Formula & Symmetry & Theory & Result \\
\hline
CrMgKF$_6$ & P-31c & r2SCAN+U & field gradient Vzz (F) 7.17 ×10²¹ V/m²; field gradient's asymmetry (F) 0.50 \\
MgZr2Rh5B2 & P4/mbm & r2SCAN meta-GGA & field gradient Vzz (Mg) 0.34 ×10²¹ V/m²; field gradient's asymmetry (Mg) 0.00; quadrupole coupling size (Mg) 1.63 MHz; highest NQR line (Mg) 0.488 MHz; field gradient Vzz (Zr) -3.27 ×10²¹ V/m²; field gradient's asymmetry (Zr) 0.76 \\
Ag2HgPdCl6 & P-1 & r2SCAN+rVV10 & field gradient Vzz (Ag) 7.37 ×10²¹ V/m²; field gradient's asymmetry (Ag) 0.91 \\
AgAu2Te4 & I41/a & r2SCAN+rVV10 & field gradient Vzz (Ag) 7.33 ×10²¹ V/m²; field gradient's asymmetry (Ag) 0.00; field gradient Vzz (Te) -25.7 ×10²¹ V/m²; field gradient's asymmetry (Te) 0.82 \\
PdAg$_2$CaF$_6$ & C2/m & r2SCAN meta-GGA & field gradient Vzz (Ag) -8.71 ×10²¹ V/m²; field gradient's asymmetry (Ag) 0.10; field gradient Vzz (Ca) 4.16 ×10²¹ V/m²; field gradient's asymmetry (Ca) 0.89; quadrupole coupling size (Ca) 4.11 MHz; highest NQR line (Ca) 0.806 MHz \\
LiK$_2$SbBr$_6$ & R-3 & r2SCAN+rVV10 & field gradient Vzz (K) 1.10 ×10²¹ V/m²; field gradient's asymmetry (K) 0.00; quadrupole coupling size (K) 1.61 MHz; highest NQR line (K) 0.804 MHz; field gradient Vzz (Li) 0.013 ×10²¹ V/m²; field gradient's asymmetry (Li) 0.00 \\
SnPd$_2$Mg & P4/mmm & r2SCAN meta-GGA & field gradient Vzz (Mg) -0.88 ×10²¹ V/m²; field gradient's asymmetry (Mg) 0.00; quadrupole coupling size (Mg) 4.23 MHz; highest NQR line (Mg) 1.27 MHz; field gradient Vzz (Pd) 2.95 ×10²¹ V/m²; field gradient's asymmetry (Pd) 0.40 \\
CuPdSr$_2$As$_4$ & Amm2 & r2SCAN meta-GGA & field gradient Vzz (Cu) 1.28 ×10²¹ V/m²; field gradient's asymmetry (Cu) 0.44; quadrupole coupling size (Cu) 6.83 MHz; highest NQR line (Cu) 3.52 MHz \\
Sc2Ir5B4 & Fmmm & r2SCAN meta-GGA & field gradient Vzz (Sc) -1.84 ×10²¹ V/m²; field gradient's asymmetry (Sc) 0.81; quadrupole coupling size (Sc) 9.81 MHz; highest NQR line (Sc) 1.95 MHz; field gradient Vzz (B) 1.14 ×10²¹ V/m²; field gradient's asymmetry (B) 0.86 \\
L12 Mn3Ir & Pm-3m & r2SCAN meta-GGA & field gradient Vzz (Mn) 3.32 ×10²¹ V/m²; field gradient's asymmetry (Mn) 0.04; quadrupole coupling size (Mn) 26.5 MHz; highest NQR line (Mn) 7.94 MHz \\
Ta$_2$NiMg$_2$O$_8$ & C2/c & r2SCAN+U & field gradient Vzz (Mg) 1.60 ×10²¹ V/m²; field gradient's asymmetry (Mg) 0.66; quadrupole coupling size (Mg) 7.70 MHz; highest NQR line (Mg) 2.15 MHz; field gradient Vzz (Ni) -2.24 ×10²¹ V/m²; field gradient's asymmetry (Ni) 0.04 \\
Al$_2$Ag$_3$La & P6/mmm & r2SCAN meta-GGA & field gradient Vzz (La) 2.14 ×10²¹ V/m²; field gradient's asymmetry (La) 0.00; quadrupole coupling size (La) 10.7 MHz; highest NQR line (La) 2.28 MHz; field gradient Vzz (Al) -1.84 ×10²¹ V/m²; field gradient's asymmetry (Al) 0.00 \\
SnPtS$_3$ & Pnma & r2SCAN+rVV10 & field gradient Vzz (Sn) -17.4 ×10²¹ V/m²; field gradient's asymmetry (Sn) 0.71 \\
Ga$_3$Cu$_2$Pd & Pmc2$_1$ & r2SCAN meta-GGA & field gradient Vzz (Pd) 3.82 ×10²¹ V/m²; field gradient's asymmetry (Pd) 0.38; quadrupole coupling size (Pd) 61.0 MHz; highest NQR line (Pd) 17.8 MHz \\
BiAu$_2$As & R-3m & r2SCAN meta-GGA & field gradient Vzz (Bi) 4.18 ×10²¹ V/m²; field gradient's asymmetry (Bi) 0.00; quadrupole coupling size (Bi) 42.7 MHz; highest NQR line (Bi) 7.11 MHz; field gradient Vzz (As) 1.61 ×10²¹ V/m²; field gradient's asymmetry (As) 0.00 \\
CoMgLa$_2$Ca & P4/mmm & r2SCAN meta-GGA & field gradient Vzz (Co) -10.7 ×10²¹ V/m²; field gradient's asymmetry (Co) 0.00; quadrupole coupling size (Co) 109 MHz; highest NQR line (Co) 23.3 MHz \\
WFeLa$_3$O$_6$S$_3$ & P6$_3$/m & r2SCAN meta-GGA & field gradient Vzz (S) -5.03 ×10²¹ V/m²; field gradient's asymmetry (S) 0.96; quadrupole coupling size (S) 8.44 MHz; highest NQR line (S) 4.83 MHz \\
MoWMg$_2$N$_4$ & P-6m2 & r2SCAN meta-GGA & field gradient Vzz (Mg) -0.137 ×10²¹ V/m²; field gradient's asymmetry (Mg) 0.00; quadrupole coupling size (Mg) 0.660 MHz; highest NQR line (Mg) 0.198 MHz; field gradient Vzz (W) -5.18 ×10²¹ V/m²; field gradient's asymmetry (W) 0.00 \\
CuPt$_3$La$_2$Ge$_4$ & P-4m2 & r2SCAN meta-GGA & field gradient Vzz (La) 4.00 ×10²¹ V/m²; field gradient's asymmetry (La) 0.64; quadrupole coupling size (La) 19.9 MHz; highest NQR line (La) 4.09 MHz; field gradient Vzz (Cu) -0.32 ×10²¹ V/m²; field gradient's asymmetry (Cu) 0.00 \\
RuTa$_2$Hf & Immm & r2SCAN meta-GGA & field gradient Vzz (Hf) 8.58 ×10²¹ V/m²; field gradient's asymmetry (Hf) 0.06; quadrupole coupling size (Hf) 699 MHz; highest NQR line (Hf) 150 MHz; field gradient Vzz (Ta) -9.51 ×10²¹ V/m²; field gradient's asymmetry (Ta) 0.30 \\
SrNi4GeP2 & P4/mmm & r2SCAN meta-GGA & field gradient Vzz (Sr) -2.96 ×10²¹ V/m²; field gradient's asymmetry (Sr) 0.00; quadrupole coupling size (Sr) 21.8 MHz; highest NQR line (Sr) 3.64 MHz; field gradient Vzz (Ni) 0.88 ×10²¹ V/m²; field gradient's asymmetry (Ni) 0.62 \\
KLaN$_4$H$_8$ & C2/c & r2SCAN meta-GGA & field gradient Vzz (K) 1.58 ×10²¹ V/m²; field gradient's asymmetry (K) 0.45; quadrupole coupling size (K) 2.31 MHz; highest NQR line (K) 1.19 MHz; field gradient Vzz (La) -4.94 ×10²¹ V/m²; field gradient's asymmetry (La) 0.74 \\
In$_3$Ru & P4$_2$/mnm & r2SCAN meta-GGA & field gradient Vzz (Ru) 2.13 ×10²¹ V/m²; field gradient's asymmetry (Ru) 0.03; quadrupole coupling size (Ru) 23.6 MHz; highest NQR line (Ru) 7.09 MHz \\
In3GaF6 & Fmmm & r2SCAN meta-GGA & field gradient Vzz (Ga) -1.16 ×10²¹ V/m²; field gradient's asymmetry (Ga) 0.49; quadrupole coupling size (Ga) 4.78 MHz; highest NQR line (Ga) 2.49 MHz \\
BiSnRh$_2$ & P2$_1$/c & r2SCAN meta-GGA & field gradient Vzz (Sn) 8.76 ×10²¹ V/m²; field gradient's asymmetry (Sn) 0.98; field gradient Vzz (Bi) 27.9 ×10²¹ V/m²; field gradient's asymmetry (Bi) 0.65; quadrupole coupling size (Bi) 284 MHz; highest NQR line (Bi) 45.7 MHz \\
Mo$_3$WTe$_4$Se$_4$ & P3m1 & r2SCAN+rVV10 & field gradient Vzz (W) -20.4 ×10²¹ V/m²; field gradient's asymmetry (W) 0.00 \\
SnPd$_3$Ba$_2$ & R-3m & r2SCAN meta-GGA & field gradient Vzz (Ba) 6.90 ×10²¹ V/m²; field gradient's asymmetry (Ba) 0.00; quadrupole coupling size (Ba) 39.4 MHz; highest NQR line (Ba) 19.7 MHz; field gradient Vzz (Pd) -7.78 ×10²¹ V/m²; field gradient's asymmetry (Pd) 0.34 \\
CoCl$_2$·2H$_2$O & C2/m & r2SCAN+U+rVV10 & field gradient Vzz (Co) -12.2 ×10²¹ V/m²; field gradient's asymmetry (Co) 0.28; quadrupole coupling size (Co) 124 MHz; highest NQR line (Co) 26.3 MHz; field gradient Vzz (O) -15.9 ×10²¹ V/m²; field gradient's asymmetry (O) 0.57 \\
AlMgCu$_2$S$_4$ & I-42m & r2SCAN meta-GGA & field gradient Vzz (S) -4.47 ×10²¹ V/m²; field gradient's asymmetry (S) 0.16; quadrupole coupling size (S) 7.50 MHz; highest NQR line (S) 3.77 MHz \\
SnSr$_2$N & Cmcm & r2SCAN+rVV10 & field gradient Vzz (Sn) -11.2 ×10²¹ V/m²; field gradient's asymmetry (Sn) 0.29; field gradient Vzz (N) -0.72 ×10²¹ V/m²; field gradient's asymmetry (N) 0.15; quadrupole coupling size (N) 0.354 MHz; highest NQR line (N) 0.279 MHz \\
In$_2$AgTe$_3$At & Cm & r2SCAN+rVV10 & field gradient Vzz (Ag) -4.67 ×10²¹ V/m²; field gradient's asymmetry (Ag) 0.96; field gradient Vzz (At) 116 ×10²¹ V/m²; field gradient's asymmetry (At) 0.62 \\
Zn$_2$Au$_6$Cu & C2/m & r2SCAN meta-GGA & field gradient Vzz (Cu) -2.29 ×10²¹ V/m²; field gradient's asymmetry (Cu) 0.84; quadrupole coupling size (Cu) 12.2 MHz; highest NQR line (Cu) 6.78 MHz; field gradient Vzz (Zn) 0.95 ×10²¹ V/m²; field gradient's asymmetry (Zn) 0.38 \\